DFT results

crystal	system	functional	remark	EB(Mo 3d5/2) (EF = 0, calibrated to one experimental line) [eV]	Mo 3d5/2 chemical shift referenced to the substrate's own Mo 3d5/2 line [eV]
clean Mo(110)	surface Mo atom (bonded to 10 Mo, and to C of the adsorbate; level with the adsorbate-free surface's top heavy atom; one of 2 alike) beside the adsorbed product of the step Co(C5H5)(CO)* → Co(C5H5)* + CO* (earlier: CoCp(CO)2 dissociates at its bond to CO), surface coverage 0.89 nm⁻²	PBEsol ΔSCF on r²SCAN+rVV10 geometries	its lab check passed, but had no case like this; the product may have lower forms	227.70	-0.19